DFT results

When the SiHBr2⁺ + H + 2e⁻ channel in electron ionization of gaseous SiH2Br2 is calculated with r²SCAN-D4//ωB97X-D3(BJ) (remark: not checked against measurements), the thermodynamic energy threshold E_thr at 0 K is 11.33 eV.
We ran DFT-r2SCAN on vacancy-mediated W diffusion in NiAl (Pm-3m) (on the Ni sublattice, in a pair with one Ni vacancy) and found that its Q_Bader(W), lowest-energy state is -3.36 e, its local magnetic moment on W in the most stable configuration is 0.0 μ_B, its ground-state relaxation volume is 5.9 Å³, its d_min(W-Al) in the lowest-energy configuration is 2.55 angstrom and its d_min(W-Ni) in the lowest-energy configuration is 2.88 angstrom.
We ran CCSD(T)//ωB97X-D3(BJ) on gaseous Nb(OH)4 (name: tetrahydroxoniobium) (remark: not checked against measurements) and found that its IE_v is 6.89 eV, its adiabatic ionization energy is 5.75 eV, its adiabatic electron affinity is 0.61 eV and its vertical detachment energy of the anion is 1.33 eV.
We ran LAK ΔSCF on r²SCAN geometries on an O atom (of a hydroxyl; neighbours Ga at 1.90 Å (which has 4 O), Ga at 1.97 Å (6 O); H at 1.021 Å; 1.02 Å from the defect) at interstitial H (charge -1; as a hydroxyl; nearest metals Ga at 2.4 Å, Ga at 2.5 Å, Zn at 2.5 Å, Zn at 2.7 Å and In at 2.9 Å) in low-density non-crystalline InGaZnO4 (mass density 5.53 g/cm³) (remark: a learned potential made the glass; metals trap two of the electrons, and in HSE06 such forms are almost never as stable as charge +1; includes a lasting rearrangement of the glass; without the cell's charged background, about 0.2 eV higher per unit of positive charge) and found that its E_B(O 1s) − ⟨E_B(O 1s, defect-free film)⟩ is 1.05 eV.